First-principles data

Crystal; Symmetry; Functional; Mean free path of electrons at 300 K in r2SCAN [nm]
LiYZn4; Cmmm; phonons alone in r2SCAN, at 300 K; 6.0
TaBeB; P-6m2; phonons alone in r2SCAN, at 300 K; 60.7
LiPdPtBe; F-43m; phonons alone in r2SCAN, at 300 K; 33.9
ScIr2In; Fm-3m; phonons alone in r2SCAN, at 300 K; 69.4
L21 ScPd2Al; -; phonons alone in r2SCAN, at 300 K; 5.6
LiNiCuSi; F-43m; phonons alone in r2SCAN, at 300 K; 13.0
LaRuSi3; I4mm; phonons alone in r2SCAN, at 300 K; 6.9
CaBeSi; P-6m2; phonons alone in r2SCAN, at 300 K; 7.4
NiPdZn2; I4/mmm; phonons alone in r2SCAN, at 300 K; 28.9
BaIn2Ga2; I4/mmm; phonons alone in r2SCAN, at 300 K; 14.9
Ti2NH2; P-3m1; phonons alone in r2SCAN, at 300 K; 6.7
ThSiH; Cmcm; phonons alone in r2SCAN, at 300 K; 7.0